Simulation summary

Task: estimate the DFT-r2SCAN result for an O atom (bonded to 1 In, 1 Ga and 1 Zn; 2.82 Å from the defect) at an O vacancy holding one H (charge -1; as H on metal; the missing O was bonded to 2 Ga and 1 Zn; nearest metals Ga at 1.8 Å, Ga at 1.9 Å, Zn at 2.4 Å, Zn at 3.1 Å and Zn at 3.3 Å) in amorphous InGaZnO4 of low density (5.24 g/cm³) (remark: not checked against measurements; a learned potential made the glass; metals trap two of the electrons, and in HSE06 such forms are almost never as stable as charge +1; without the cell's charged background, about 0.2 eV higher per unit of positive charge; with the core hole its sign may differ).
Answer: O 1s XPS binding energy shift (initial-state approximation) referenced to the mean of all O sites in the defect-free film -0.14 eV and defect-induced initial-state shift in the O 1s binding energy of the same atom 0.28 eV